DFT results

β-trisilicon tetranitride (P6<sub>3</sub>/m, No. 176), antisite N on the Si sublattice, charge 0, spin 1/2, about C1 symmetry, nucleus: N with 3 N at 1.41 to 1.44 Å, part of the defect and with the most spin / DFT-HSE06 / ¹⁴N A-tensor eigenvalue of smallest magnitude 87.5 MHz / ¹⁴N HFC principal value A<sub>ii</sub> (second largest in magnitude) 88.0 MHz / largest-magnitude principal value of the ¹⁴N hyperfine tensor 176 MHz / core-polarization contribution to the ¹⁴N isotropic hyperfine coupling constant -28.9 MHz
BN (F-43m), vacancy of B, charge -2, spin 1/2, about C3v symmetry, nucleus: N with 3 B at 1.47 to 1.48 Å, 2.77 Å from the atom with the most spin, mean of 3 alike / DFT-HSE06 / ¹⁴N A-tensor eigenvalue of smallest magnitude 2.86 MHz / ¹⁴N HFC principal value A<sub>ii</sub> (second largest in magnitude) 2.87 MHz / largest-magnitude principal value of the ¹⁴N hyperfine tensor 11.5 MHz / core-polarization contribution to the ¹⁴N isotropic hyperfine coupling constant -2.61 MHz
wurtzite gallium mononitride (P6<sub>3</sub>mc, No. 186), vacant Ga site, charge -1, spin 1, about Cs symmetry, nucleus: N with 3 Ga at 1.86 to 1.87 Å, 3.48 Å from the atom with the most spin, mean of 2 alike / DFT-HSE06 / ¹⁴N A-tensor eigenvalue of smallest magnitude 2.06 MHz / ¹⁴N HFC principal value A<sub>ii</sub> (second largest in magnitude) 2.38 MHz / largest-magnitude principal value of the ¹⁴N hyperfine tensor 6.98 MHz / core-polarization contribution to the ¹⁴N isotropic hyperfine coupling constant -1.66 MHz
2H-aluminium nitride, antisite N on the Al sublattice, charge +1, spin 1/2, about Cs symmetry, nucleus: N with 1 N at 1.44 Å and 3 Al at 1.98 to 2.11 Å, 1.44 Å from the atom with the most spin / DFT-HSE06 / ¹⁴N A-tensor eigenvalue of smallest magnitude -3.09 MHz / ¹⁴N HFC principal value A<sub>ii</sub> (second largest in magnitude) -3.90 MHz / largest-magnitude principal value of the ¹⁴N hyperfine tensor 8.91 MHz / core-polarization contribution to the ¹⁴N isotropic hyperfine coupling constant -2.70 MHz
4H-carborundum (P6<sub>3</sub>mc, No. 186), defect pair of a substitutional N impurity at the C site and a vacant Si site, 4H polytype, charge -2, spin 1/2, on the hexagonal site of C and the quasi-cubic site of Si, about C1 symmetry, nucleus: N with 3 Si at 1.76 to 1.77 Å, part of the defect, 3.49 Å from the atom with the most spin / DFT-HSE06 / ¹⁴N A-tensor eigenvalue of smallest magnitude -0.35 MHz / ¹⁴N HFC principal value A<sub>ii</sub> (second largest in magnitude) -0.35 MHz / largest-magnitude principal value of the ¹⁴N hyperfine tensor 0.95 MHz / core-polarization contribution to the ¹⁴N isotropic hyperfine coupling constant -0.31 MHz
disilicon dinitride oxide (Cmc2<sub>1</sub>, No. 36), substitutional Fe impurity at the Si site, charge -1, spin 5/2, about C1 symmetry, nucleus: N with 2 Si at 1.67 to 1.68 Å and 1 Fe at 1.90 Å, 1.9 Å from the atom with the most spin / DFT-HSE06 / ¹⁴N A-tensor eigenvalue of smallest magnitude 3.58 MHz / ¹⁴N HFC principal value A<sub>ii</sub> (second largest in magnitude) 5.12 MHz / largest-magnitude principal value of the ¹⁴N hyperfine tensor 6.79 MHz / core-polarization contribution to the ¹⁴N isotropic hyperfine coupling constant -1.35 MHz